[r2SCAN] amorphous In-Ga oxide (In:Ga = 1:2), O atom (bonded to 1 In and 2 Ga; 2.58 Å from the defect) at an O vacancy with one H 2.3 Å away (charge -1; as H on metal; the missing O was bonded to 1 In and 3 Ga; the metals nearest to the vacant site are Ga at 1.6 Å, Ga at 1.7 Å, Ga at 2.3 Å, In at 2.7 Å and Ga at 3.3 Å) (remark: such values missed their lab check; a learned potential made the glass; metals trap two of the electrons, and in HSE06 such forms are almost never as stable as charge +1): nuclear quadrupole coupling constant C_Q of ¹⁷O = 4.77 MHz, quadrupolar asymmetry parameter ηQ = 0.58
[HSE06 on r2SCAN geometries] amorphous mixed oxide of indium, gallium and zinc in the atomic proportions 3:2:1, O atom (bonded to 3 In and 1 Ga; 3.41 Å from the defect) at an O vacancy holding one H (charge +1; as H on metal; the missing O was bonded to 3 In; nearest metals In at 2.0 Å, In at 2.5 Å, In at 3.2 Å, In at 3.3 Å and Ga at 3.5 Å) (remark: such values missed their lab check; a learned potential made the glass; the sign means little, as η is near 1): nuclear quadrupole coupling constant C_Q of ¹⁷O = 3.14 MHz
[LAK on r2SCAN geometries] amorphous indium zinc oxide with an atomic In:Zn ratio of 1:2, O atom (bonded to 2 In and 2 Zn; 3.50 Å from the defect) at an O vacancy holding two H (charge 0; as two H on metals; the missing O was bonded to 1 In and 3 Zn; nearest metals Zn at 1.8 Å, In at 1.8 Å, Zn at 2.2 Å, Zn at 2.7 Å and In at 3.2 Å) (remark: such values missed their lab check; a learned potential made the glass): nuclear quadrupole coupling constant C_Q of ¹⁷O = -3.11 MHz
[HSE06 on r2SCAN geometries] amorphous In-Zn oxide (In:Zn = 2:1), O atom (bonded to 3 In and 1 Zn; 2.73 Å from the defect) at an O vacancy holding two H (charge +2; as one H on metal and a hydroxyl; the missing O was bonded to 2 In and 2 Zn; nearest metals Zn at 2.2 Å, In at 2.2 Å, Zn at 2.3 Å, In at 2.6 Å and In at 2.9 Å) (remark: such values missed their lab check; a learned potential made the glass; includes a lasting rearrangement of the glass): nuclear quadrupole coupling constant C_Q of ¹⁷O = 1.67 MHz
[r2SCAN] amorphous Ga-Zn oxide (Ga:Zn = 5:1), O atom (bonded to 2 Ga; to 3 Ga without the defect; 3.03 Å from the defect) at interstitial H (charge +1; as a hydroxyl; nearest metals Ga at 2.4 Å, Ga at 2.5 Å, Ga at 2.9 Å, Ga at 3.0 Å and Ga at 3.0 Å) (remark: such values missed their lab check; a learned potential made the glass): nuclear quadrupole coupling constant C_Q of ¹⁷O = 5.31 MHz, quadrupolar asymmetry parameter ηQ = 0.70
[HSE06 on r2SCAN geometries] amorphous In-Zn oxide (In:Zn = 1:3), O atom (bonded to 2 In and 1 Zn; 2.57 Å from the defect) at interstitial H (charge -1; as H on metal; nearest metals Zn at 1.7 Å, In at 1.9 Å, Zn at 2.2 Å, In at 2.5 Å and Zn at 2.9 Å) (remark: such values missed their lab check; a learned potential made the glass; usually not the lowest form at this charge): nuclear quadrupole coupling constant C_Q of ¹⁷O = -3.58 MHz
[r2SCAN] amorphous In-Ga-Zn oxide (In:Ga:Zn = 1:2:1), O atom (bonded to 1 Ga and 3 Zn at 1.90 to 2.06 Å), defect-free, quenched sample 7 (remark: such values missed their lab check; a learned potential made the glass): nuclear quadrupole coupling constant C_Q of ¹⁷O = 2.28 MHz, quadrupolar asymmetry parameter ηQ = 0.70
[LAK on r2SCAN geometries] amorphous indium gallium oxide with an atomic In:Ga ratio of 1:1, O atom (bonded to 1 In and 2 Ga; 3.60 Å from the defect) at interstitial H (charge -1; as H on metal; nearest metals In at 1.8 Å, Ga at 2.9 Å, Ga at 3.0 Å, Ga at 3.2 Å and Ga at 3.3 Å) (remark: such values missed their lab check; a learned potential made the glass; usually not the lowest form at this charge): nuclear quadrupole coupling constant C_Q of ¹⁷O = 5.10 MHz
[HSE06 on r2SCAN geometries] amorphous gallium zinc oxide with an atomic Ga:Zn ratio of 1:5, O atom (bonded to 1 Ga and 3 Zn; 2.88 Å from the defect) at interstitial H (charge -1; as H on metal; nearest metals Zn at 1.8 Å, Zn at 1.8 Å, Zn at 2.6 Å, Zn at 2.8 Å and Zn at 2.8 Å) (remark: such values missed their lab check; a learned potential made the glass; usually not the lowest form at this charge): nuclear quadrupole coupling constant C_Q of ¹⁷O = 1.16 MHz
[r2SCAN] amorphous In-Ga-Zn oxide (In:Ga:Zn = 4:1:1), O atom (bonded to 3 In and 1 Zn; 2.67 Å from the defect) at an O vacancy (charge +2; the missing O was bonded to 4 In; nearest metals In at 2.2 Å, In at 2.5 Å, In at 2.5 Å, In at 2.6 Å and In at 3.1 Å) (remark: such values missed their lab check; a learned potential made the glass): nuclear quadrupole coupling constant C_Q of ¹⁷O = -2.16 MHz, quadrupolar asymmetry parameter ηQ = 0.49
[LAK on r2SCAN geometries] amorphous In-Ga oxide (In:Ga = 1:5), O atom (bonded to 3 Ga; 3.54 Å from the defect) at an O vacancy (charge +2; the missing O was bonded to 4 Ga; nearest metals Ga at 2.2 Å, Ga at 2.3 Å, Ga at 3.1 Å, Ga at 3.1 Å and Ga at 3.1 Å) (remark: such values missed their lab check; a learned potential made the glass; includes a lasting rearrangement of the glass): nuclear quadrupole coupling constant C_Q of ¹⁷O = 3.07 MHz
[r2SCAN] amorphous gallium zinc oxide with an atomic Ga:Zn ratio of 1:2, O atom (bonded to 1 Ga and 3 Zn; 2.93 Å from the defect) at an O vacancy (charge 0; the missing O was bonded to 4 Zn; nearest metals Zn at 1.7 Å, Zn at 1.8 Å, Zn at 2.0 Å, Zn at 3.1 Å and Zn at 3.3 Å) (remark: such values missed their lab check; a learned potential made the glass): nuclear quadrupole coupling constant C_Q of ¹⁷O = 4.19 MHz, quadrupolar asymmetry parameter ηQ = 0.42
[r2SCAN] amorphous In-Ga-Zn oxide (In:Ga:Zn = 2:1:3), O atom (bonded to 1 In, 2 Ga and 1 Zn; 3.99 Å from the defect) at interstitial H (charge +1; as a hydroxyl; nearest metals Zn at 2.4 Å, In at 2.5 Å, Zn at 2.7 Å, In at 2.7 Å and Ga at 3.0 Å) (remark: such values missed their lab check; a learned potential made the glass; includes a lasting rearrangement of the glass): nuclear quadrupole coupling constant C_Q of ¹⁷O = 2.97 MHz, quadrupolar asymmetry parameter ηQ = 0.83
[r2SCAN] amorphous InGaZnO4 of low density (5.53 g/cm³), O atom (bonded to 1 In, 2 Ga and 1 Zn; 3.95 Å from the defect) at interstitial H (charge +1; as a hydroxyl; nearest metals Zn at 2.4 Å, Ga at 2.7 Å, Zn at 2.8 Å, Ga at 2.8 Å and Zn at 2.9 Å) (remark: such values missed their lab check; a learned potential made the glass; the sign means little, as η is near 1): nuclear quadrupole coupling constant C_Q of ¹⁷O = -1.77 MHz, quadrupolar asymmetry parameter ηQ = 0.97
[LAK on r2SCAN geometries] amorphous gallium zinc oxide with an atomic Ga:Zn ratio of 1:1, O atom (bonded to 2 Ga and 1 Zn; to 2 Ga and 2 Zn without the defect; 3.11 Å from the defect) at interstitial H (charge +1; as a hydroxyl; nearest metals Ga at 2.4 Å, Zn at 2.6 Å, Zn at 2.9 Å, Ga at 3.2 Å and Zn at 3.2 Å) (remark: such values missed their lab check; a learned potential made the glass; includes a lasting rearrangement of the glass): nuclear quadrupole coupling constant C_Q of ¹⁷O = 4.31 MHz
[r2SCAN] amorphous mixed oxide of indium, gallium and zinc in the atomic proportions 1:3:2, O atom (bonded to 1 In, 2 Ga and 1 Zn; 3.31 Å from the defect) at an O vacancy (charge +2; the missing O was bonded to 2 In, 1 Ga and 1 Zn; nearest metals Zn at 2.2 Å, In at 2.3 Å, In at 2.3 Å, Ga at 2.9 Å and Ga at 3.2 Å) (remark: such values missed their lab check; a learned potential made the glass): nuclear quadrupole coupling constant C_Q of ¹⁷O = 2.44 MHz, quadrupolar asymmetry parameter ηQ = 0.75
[HSE06 on r2SCAN geometries] amorphous indium zinc oxide with an atomic In:Zn ratio of 5:1, O atom (bonded to 4 In; 3.92 Å from the defect) at interstitial H (charge -1; as a hydroxyl; nearest metals Zn at 2.5 Å, In at 2.6 Å, In at 2.6 Å, In at 2.7 Å and In at 3.1 Å) (remark: such values missed their lab check; a learned potential made the glass; it may ionize in a larger cell; metals trap two of the electrons, and in HSE06 such forms are almost never as stable as charge +1; includes a lasting rearrangement of the glass): nuclear quadrupole coupling constant C_Q of ¹⁷O = 2.78 MHz
[HSE06 on r2SCAN geometries] amorphous In2O3, O atom (bonded to 4 In at 2.18 to 2.38 Å), defect-free, quenched sample 5 (remark: such values missed their lab check; a learned potential made the glass): nuclear quadrupole coupling constant C_Q of ¹⁷O = 4.14 MHz
[HSE06 on r2SCAN geometries] amorphous indium gallium oxide with an atomic In:Ga ratio of 3:1, O atom (bonded to 4 In; 3.21 Å from the defect) at an O vacancy holding two H (charge +2; as one H on metal and a hydroxyl; the missing O was bonded to 4 In; nearest metals In at 2.2 Å, In at 2.2 Å, In at 2.2 Å, In at 2.7 Å and In at 3.8 Å) (remark: such values missed their lab check; a learned potential made the glass): nuclear quadrupole coupling constant C_Q of ¹⁷O = -1.95 MHz
[r2SCAN] amorphous mixed oxide of indium, gallium and zinc in the atomic proportions 5:1:6, O atom (bonded to 2 In and 2 Zn at 1.99 to 2.27 Å), defect-free, quenched sample 6 (remark: such values missed their lab check; a learned potential made the glass): nuclear quadrupole coupling constant C_Q of ¹⁷O = 4.47 MHz, quadrupolar asymmetry parameter ηQ = 0.70
[HSE06 on r2SCAN geometries] amorphous mixed oxide of indium, gallium and zinc in the atomic proportions 2:3:1, O atom (neighbours Ga at 1.82 Å (which has 4 O), Ga at 1.87 Å (4 O), Ga at 2.00 Å (4 O); 2.47 Å from the defect) at an O vacancy holding one H (charge -1; as H on metal; the missing O was bonded to 1 In, 2 Ga and 1 Zn; nearest metals In at 1.6 Å, Ga at 2.0 Å, Ga at 2.1 Å, Zn at 2.7 Å and Ga at 3.5 Å) (remark: such values missed their lab check; a learned potential made the glass; it may ionize in a larger cell; metals trap two of the electrons, and in HSE06 such forms are almost never as stable as charge +1): nuclear quadrupole coupling constant C_Q of ¹⁷O = 6.10 MHz, quadrupolar asymmetry parameter ηQ = 0.75
[r2SCAN] amorphous mixed oxide of indium, gallium and zinc in the atomic proportions 10:1:1, O atom (bonded to 3 In and 1 Zn; 2.46 Å from the defect) at an O vacancy (charge +2; the missing O was bonded to 3 In and 1 Zn; nearest metals In at 2.0 Å, Zn at 2.2 Å, In at 2.2 Å, In at 2.9 Å and Zn at 3.1 Å) (remark: such values missed their lab check; a learned potential made the glass; includes a lasting rearrangement of the glass): nuclear quadrupole coupling constant C_Q of ¹⁷O = 3.44 MHz, quadrupolar asymmetry parameter ηQ = 0.89
[r2SCAN] amorphous Ga2O3, O atom (bonded to 3 Ga; 2.74 Å from the defect) at an O vacancy (charge +2; the missing O was bonded to 3 Ga; nearest metals Ga at 1.6 Å, Ga at 2.5 Å, Ga at 2.7 Å, Ga at 3.2 Å and Ga at 3.3 Å) (remark: such values missed their lab check; a learned potential made the glass): nuclear quadrupole coupling constant C_Q of ¹⁷O = 2.55 MHz, quadrupolar asymmetry parameter ηQ = 0.83
[HSE06 on r2SCAN geometries] amorphous indium gallium oxide with an atomic In:Ga ratio of 2:1, O atom (bonded to 2 In and 2 Ga at 1.90 to 2.30 Å), defect-free, quenched sample 5 (remark: such values missed their lab check; a learned potential made the glass; the sign means little, as η is near 1): nuclear quadrupole coupling constant C_Q of ¹⁷O = 1.99 MHz